Within DFT-PBEsol, the (0 0 1) facet of CrN3Ti2 [Immm] (8.8 Å slab) is found to have a work function of 3.40 eV.
Within DFT-PBE, the (11-20) facet of BaPtSb [P-6m2] (11.3 Å slab) is found to have a work function of 3.50 eV.